ScIn2AlN4 (space group P4/mmm)
functional: PBEsol
reciprocal of the direction-averaged inverse hole effective mass: 0.436 m_e
arithmetic mean of the Voigt and Reuss shear moduli: 125.6 GPa
Hill Young's modulus EH: 312.0 GPa
elastic constant C11: 331.0 GPa
elastic constant C12: 139.0 GPa